Simulation summary

We ran r2SCAN+rVV10 on Nb_1 on clean ZrN(100) (adsorption only, no surface reaction) (remark: this method missed its lab check) and found that its energy required to remove the adatom from the surface to vacuum as a free atom is 3.87 eV.
We ran HSE on Mg_C in cubic diamond (carbon) (spin-polarized, total moment 2 μB at charge state 0 and 1 μB at charge state -1) and found that its acceptor level (-/0) above Ev is 2.10 eV and its acceptor level (-/0) below Ec is 3.19 eV.
We ran HSE on Cu on Y's site in cubic Y2O3 in Ia-3 (on the Y site with 6 O neighbours at a mean 2.28 Å, net spin 1 μB at charge +1 and 2 μB at charge 0, in a metastable form at charge +1) (remark: may be a broken-symmetry spin state; the host also self-traps holes; such barriers missed their lab check, and real ones can be far lower) and found that its classical hole capture barrier at charge 0 from the configuration coordinate diagram is 0.04 eV and its Marcus activation energy for hole capture by the defect in charge state 0 is 0.06 eV.
We ran ωB97X-V on the transition state of the gas-phase addition MoO2(acac)2 + SiH4 → Mo(SiH3O)(acac)2(OH) (singlet path; acac: acetylacetonate) and found that its interatomic distance R(H-Si) of the cleaving bond is 1.76 Å, its Mayer bond index of the breaking H···Si bond is 0.48, its H···O separation in the nascent bond is 1.28 Å, its Mayer bond order (MBO) of the H–O bond being formed is 0.41, its Si···O separation in the nascent bond is 1.96 Å and its Mayer bond order (MBO) of the Si–O bond being formed is 0.60.
We ran HSE on a C vacancy near the SiO2 interface on both polar faces of 4H-SiC (model 3) (in 4H-SiC, 3.2 Å from interface 2 on the C face (000-1) facing SiO2, bonded to 4 Si) (remark: one site in one model; includes a wider rearrangement of the stack; the carrier is trapped on other atoms nearby; involves a charge that breaks a bond of the interface's own; this method missed its lab check) and found that its E(0/-2) − EV in terms of the 4H-SiC valence band edge is 2.73 eV, its 0/-2 ionization level below the CBM of 4H-SiC is 0.40 eV, its 0/-2 CTL referenced to the VBM of amorphous SiO2 is 5.41 eV and its thermodynamic transition level (0/-2), energy below the conduction band minimum of amorphous SiO2 is 2.06 eV.
When a nearest-neighbor F_O–Sr_La pair in A-lanthanum oxide (charge +1, spin 1/2, on the O site with 6 La at a mean 2.73 Å, about C1 symmetry, nucleus: O with 5 La at 2.79 to 2.83 Å, 1 Sr at 2.83 Å and 6 O at 2.98 to 3.19 Å, with the most spin) is calculated with HSE (remark: a lower, rearranged state exists), the isotropic ¹⁷O hyperfine constant A_iso is -36.0 MHz, the ¹⁷O dipolar hyperfine coupling T (A∥ = a_iso + 2T) is -122 MHz, the ¹⁷O quadrupole coupling constant is -15.8 MHz, the η_EFG is 0.02, the Voronoi atomic spin population ρ is 0.865 electrons and the s-orbital spin population in the atom's PAW sphere is 0.011 electrons.
When tetragonal (P42/nmc) Hf0.5Zr0.5O2 with Tb on 18.8% of the cation sites and compensating vacancies on 4.69% of the O sites (stress-free, one quasi-random Hf13Zr13Tb6O61 cell) is calculated with r2SCAN+rVV10 (remark: not checked against measurements; the tetragonal cell is distorted, and is tetragonal only on average; nearer to cubic than to tetragonal), the tr(ε∞)/3 is 4.76.
When a nearest-neighbor Ge_Zr–Ge_Zr pair in monoclinic zirconia (charge +1, spin 1/2, about Ci symmetry, nucleus: Ge with 5 O at 1.82 to 1.96 Å, part of the defect, 1.85 Å from the atom with the most spin, mean of 2 alike) is calculated with HSE (remark: the isotropic part lacks core polarization), the a_iso(⁷³Ge) is 12.0 MHz and the anisotropic ⁷³Ge hyperfine coupling constant b (A∥ = a + 2b) is 0.25 MHz.
We ran r²SCAN on a pair of carbon and oxygen interstitials in rhodium in #225 (108-site supercell, pair separation 3.33 Å, 1 common host neighbor, C coordinated by 6 Rh and O by 4 Rh) (remark: not checked against measurements; may not be converged with the cell's size) and found that its binding energy (positive for attraction) is -0.160 eV.
When Ba_Al in Al4 As1 Sb3 in #215 (alloy with ordered site occupancies, growth conditions best suited to forming the defect, μ_Ba − μ_Ba(elemental) = -2.43 eV, μ_Al − μ_Al(elemental) = -0.35 eV) is calculated with r2SCAN+rVV10 with HSE06 band edges (remark: not converged with the cell's size; the defect may not keep this charge in a larger cell; not checked against measurements), the energy of formation for net charge +2 with the electron chemical potential at the VBM is 2.78 eV.
We ran LDA on a bilayer of GaSe-type GaInSe2 (Se-Ga-In-Se from the bottom) on SnSe2 in AbC BaaB stacking (site letters run upward, cations lowercase and anions uppercase, layers constrained to equal in-plane lattice constants) (remark: not checked against measurements) and found that its valence band edge Ev relative to the vacuum above the top surface is -6.078 eV and its CBM energy referenced to the top-surface vacuum level is -5.754 eV.
When Zr substitutional at the S site of freestanding single-layer 2H-WS2 is calculated with r2SCAN+rVV10, the most stable charge state for EF at midgap is 0.00 e.
We ran HSE on a nearest-neighbor Ga_As–S_As pair in gallium arsenide (charge 0, spin 1/2, about C1 symmetry, nucleus: S with 4 Ga at 2.43 to 2.52 Å, part of the defect, 4.06 Å from the atom with the most spin) (remark: sensitive to the k-mesh) and found that its ³³S nuclear quadrupole coupling constant is 4.78 MHz, its η_EFG is 0.15 and its Voronoi atomic spin population ρ is -0.001 electrons.
When an N atom (bonded to 2 H at 1.03 to 1.04 Å and 2 Si at 1.82 to 1.83 Å; bonded to the added H; 3.0 Å into the amorphous Si3N4 from the interface) at interstitial H (charge +1; 3.3 Å into the amorphous Si3N4 from the interface) in a stack of Si(111) with an overlayer of Si3N4 is calculated with HSE06 ΔSCF (remark: atoms' shifts narrowly missed their lab check; one small model of the interface), the EB(N 1s, with defect) − EB(N 1s, same atom without defect) is 3.16 eV.
We ran r2SCAN ΔSCF on HSE06+D3(BJ) geometries on an O atom (bonded to 3 Hf at 2.02 to 2.13 Å; 1.8 Å from the defect's centre; 3.3 Å into the amorphous HfO2 from the interface) at an O vacancy (charge +2; 4.2 Å into the amorphous HfO2 from the interface) in a stack of amorphous HfO2 film on a monolayer of WS2 (remark: atoms' shifts narrowly missed their lab check; one small model of the interface) and found that its O 1s binding energy shift relative to the average inside the defect-free amorphous HfO2 is 0.92 eV.
We ran rev-vdW-DF2 on the band of the Si-O stretch of O bonded to Hf and Si (mixed with the Hf-O stretch of O bonded to Hf and Si; bend of OH bonded to Si; one mode per cell) at the reacting site after the step Si-O-H* + HfCl4 → Si-O-HfCl3* + HCl (earlier: SiCl4 binds at O-H and loses Cl as HCl, then H2O replaces the grafted group's Cl with OH, releasing HCl (three times)) on Q³ α-cristobalite SiO2(101) surface (4.9 SiOH nm⁻²) (lateral cell size 1.6 nm²) (remark: not checked against measurements; the product may have lower forms) and found that its out-of-plane IR intensity per cell is 11 km/mol.
When Me-amd adsorbed on Co(0001) (Me-amd: N,N'-dimethylacetamidinate) is calculated with RPBE//rev-vdW-DF2 (remark: the same calculation in rev-vdW-DF2 missed its lab check), the formation energy w.r.t. CH4(g) + NH3(g) + H2(g) is 5.42 eV.
We ran harmonic transition-state theory on optB88-vdW//rev-vdW-DF2 on the reaction Sc(MeCp)3* → Sc(MeCp)2* + (MeCp)* on Al/Sc-terminated Al3Sc(111) precovered with 2.5 CH3CH(CH2)CH3 per nm² (simulation cell of 2.03 nm² in the surface plane) (remark: the same calculation in rev-vdW-DF2 missed its lab check on clean surfaces' barriers; the barrier may be too high, as the path starts above the reactants' lowest state; only an estimate, as no saddle converged; may be too fast, as any rise to the separated fragments isn't counted) and found that its log10 of the forward rate constant in s⁻¹ at 200 °C is -1.4, its log10 of the forward rate constant in s⁻¹ at 300 °C is 1.0 and its log10 of the forward rate constant in s⁻¹ at 400 °C is 2.7.
When the band of the scissor of NH2 bonded to Si (2 modes per cell) at the reacting site before the step N-H* + SiMe3(NMe2) → N-SiMe3* + HNMe2 on β-phase Si3N4 (10-10) surface with areal densities of 4.5 NH2/nm² and 4.5 NH/nm² (lateral cell size 1.3 nm²) is calculated with rev-vdW-DF2 (remark: not checked against measurements), the out-of-plane IR intensity per cell is 35 km/mol.
When an O vacancy with Mg in place of Hf beside it near the interface of amorphous HfO2 on amorphous SiO2 (in the amorphous HfO2, 1.2 Å away from interface 1) is calculated with HISS (remark: one site in one model; a metastable level in HSE06; a nearby site is lower; a lower state of another sort isn't counted; the same calculation in HSE06 missed its lab check), the -1/-2 CTL referenced to the VBM of amorphous HfO2 is 5.20 eV.
When interstitial H in amorphous In-Ga-Sn-Zn oxide (In:Ga:Sn:Zn = 2:1:1:2) (number of atoms: 145, sample index: 6) is calculated with DD-PBE0 (remark: a learned potential made the glass; the activation energy is too high, to judge by measurements on In-Ga-Zn oxides), the long-range migration barrier from the lowest-energy site, charge state +1 is 1.66 eV.
When an O atom (bonded to 2 In and 1 Ga; 2.53 Å from the defect) at interstitial H (charge +1; as a hydroxyl; nearest metals In at 2.5 Å, Ga at 2.7 Å, In at 2.7 Å, In at 2.8 Å and Ga at 2.9 Å) in amorphous In-Ga mixed oxide with a molar In-to-Ga ratio of 1:1 is calculated with r²SCAN (remark: not checked against measurements; a learned potential made the glass; without the cell's charged background, about 0.2 eV higher per unit of positive charge; with the core hole its sign may differ), the ΔEB(O 1s, initial state) with respect to the pristine-film O average is -0.21 eV and the defect-induced initial-state shift in the O 1s binding energy of the same atom is 0.00 eV.
When gaseous Ir(CH3O)3F3 is calculated with ωB97X-D3(BJ), the permanent electric dipole moment (μ) is 3.41 D.
We ran LAK on r2SCAN geometries on an O atom (bonded to 3 Zn; 3.10 Å from the defect) at an O vacancy with one H 3.4 Å away (charge -1; as H on metal; the missing O was bonded to 4 Zn; the metals nearest to the vacant site are In at 1.8 Å, Zn at 1.9 Å, Zn at 1.9 Å, Zn at 2.7 Å and Zn at 3.1 Å) in amorphous In-Zn mixed oxide with a molar In-to-Zn ratio of 1:3 (remark: such values missed their lab check; a learned potential made the glass; it may ionize in a larger cell; metals trap two of the electrons, and in HSE06 such forms are almost never as stable as charge +1) and found that its C_Q (e²qQ/h) of ¹⁷O is 3.36 MHz.
When the reaction Ni(CH2CHCH2)2* → Ni(CH2CHCH2)(CH2CHCH)* + H* on Al/Ni-terminated NiAl(110) precovered with 10.7 H per nm² (0.94 nm² cell) is calculated with harmonic transition-state theory on r2SCAN+rVV10//rev-vdW-DF2 (remark: the same calculation in rev-vdW-DF2 missed its lab check on clean surfaces' barriers; the layer rearranges into a higher form than its reference, and a lower one may exist; may be too fast, as any rise to the separated fragments isn't counted), the log10 of the forward rate constant in s⁻¹ at 200 °C is 0.1, the log10 of the forward rate constant in s⁻¹ at 300 °C is 2.4, the log10 of the forward rate constant in s⁻¹ at 400 °C is 3.9 and the log10 of the unblocked reaction probability per gas-surface encounter at 300 °C (no blocking by the layer) is -9.1.
We ran PBEsol ΔSCF on HSE06+D3(BJ) geometries on an O atom (bonded to 5 Hf at 2.13 to 2.79 Å; 2.3 Å from the defect's centre; 6.1 Å into the amorphous HfO2 from the other interface) at an O vacancy (charge +2; 6.1 Å into the amorphous HfO2 from the interface) in a stack of amorphous HfO2 on monolayer MoS2 (remark: atoms' shifts narrowly missed their lab check; one small model of the interface; includes a wider rearrangement of the stack) and found that its O 1s binding energy shift relative to the average inside the defect-free amorphous HfO2 is 0.41 eV, its ΔE_init(O 1s) relative to the mean binding energy inside defect-free a-HfO2 is 0.58 eV and its total minus initial-state O 1s BE shift, both measured from the mean line inside the amorphous HfO2 with the defect absent is -0.17 eV.
When a single Bi adatom at a close-packed step of Pt(100) is calculated with transition-state theory on RPBE with r2SCAN+rVV10's prefactor (remark: the same calculation in r2SCAN+rVV10 missed its lab check on barriers), the per-path rate constant for interlayer hopping down the step at 25 °C is 1.7e-05 s⁻¹, the per-path rate constant for interlayer hopping down the step at 100 °C is 0.045 s⁻¹, the per-path rate constant for interlayer hopping down the step at 250 °C is 360 s⁻¹ and the per-path rate constant for interlayer hopping down the step at 400 °C is 51000 s⁻¹.
We ran r²SCAN on an O atom (bonded to 1 In and 2 Ga; 3.72 Å from the defect) at interstitial H (charge -1; as a hydroxyl; nearest metals Ga at 2.3 Å, In at 2.7 Å, Zn at 2.7 Å, In at 2.9 Å and In at 3.0 Å) in amorphous indium gallium zinc oxide with an atomic ratio of In:Ga:Zn = 2:1:3 (remark: not checked against measurements; a learned potential made the glass; the structure isn't a minimum in HSE06; it may ionize in a larger cell; metals trap two of the electrons, and in HSE06 such forms are almost never as stable as charge +1; without the cell's charged background, about 0.2 eV higher per unit of positive charge; with the core hole its sign may differ) and found that its ΔEB(O 1s, initial state) with respect to the pristine-film O average is 0.17 eV and its defect-induced initial-state shift in the O 1s binding energy of the same atom is 0.14 eV.
We ran LAK on r2SCAN geometries on an O atom (bonded to 3 Ga; 2.55 Å from the defect) at an O vacancy holding one H (charge -1; as H on metal; the missing O was bonded to 3 Ga; nearest metals Ga at 1.4 Å, Ga at 1.7 Å, Ga at 2.1 Å, Ga at 3.1 Å and Ga at 3.5 Å) in amorphous Ga2O3 (remark: such values missed their lab check; a learned potential made the glass; metals trap two of the electrons) and found that its C_Q (e²qQ/h) of ¹⁷O is 4.72 MHz.
When an O vacancy near the interface of SiO2 on Si(110) (5.0 Å into the amorphous SiO2 from interface 1, total charge 0, reaction: Si-Si + H2 → Si-H + H-Si) is calculated with HISS (remark: one path at one site in one model; not checked against measurements), the relative energy of the initial state (zero: separated neutral site and H2 gas molecule) is 0.12 eV, the relative energy of the transition state (zero: separated neutral site and H2 gas molecule) is 2.30 eV and the final-state energy relative to the isolated neutral site and gas-phase H2 is -0.61 eV.
We ran PBEsol ΔSCF on r2SCAN+rVV10 geometries on a C atom (in C3H7O; bonded to 3 H and C; one of 2 alike) of reacted iPrOH (split into C3H7O (on Ti) and H (on Ti)) on bare Ti(0001) slab (areal coverage of 0.84 per square nanometer) (remark: not checked against measurements; other products may be lower) and found that its core-level C 1s binding-energy shift (relative to C bonded to 3 H and C in gaseous iPrOH, a mean over 2 such atoms, after adding the adsorbate-free surface's work function) is -1.19 eV.
We ran r²SCAN on Hf0.5Zr0.5O2 (polar orthorhombic, No. 29) doped with Y on 3.12% of cation sites and F on 1.56% of anion sites (zero stress, single Zr16Hf15YO63F SQS, homogeneous polarization switching via the tetragonal phase) (remark: the same calculation in r2SCAN+rVV10 missed its lab check; real films switch at far lower fields) and found that its Ec (intrinsic, max. path slope, forward) is 13.0 MV/cm and its theoretical intrinsic coercivity from the steepest slope of the polarization-reversal path, backward is 13.2 MV/cm.